Computed values

HSE06 on r2SCAN geometries predicts that an O atom (bonded to 1 In, 1 Ga and 1 Zn; 2.71 Å from the defect) at interstitial H (charge -1; as H on metal; nearest metals In at 1.8 Å, In at 2.0 Å, Ga at 3.0 Å, Ga at 3.0 Å and In at 3.1 Å) in amorphous InGaZnO4 (remark: such values missed their lab check; a learned potential made the glass; usually not the lowest form at this charge; includes a lasting rearrangement of the glass; the sign means little, as η is near 1) has a ¹⁷O quadrupole coupling C_Q (eQV_zz/h) of 4.74 MHz.
HSE06 on r2SCAN geometries gives an O atom (bonded to 2 In and 1 Ga; 2.28 Å from the defect) at interstitial H (charge +1; as a hydroxyl; nearest metals In at 2.5 Å, In at 2.7 Å, Ga at 2.7 Å, In at 2.8 Å and In at 2.9 Å) in amorphous phase of In-Ga-Zn-O with 10:1:1 cation stoichiometry (remark: such values missed their lab check; a learned potential made the glass; includes a lasting rearrangement of the glass) a ¹⁷O quadrupole coupling C_Q (eQV_zz/h) of 5.25 MHz.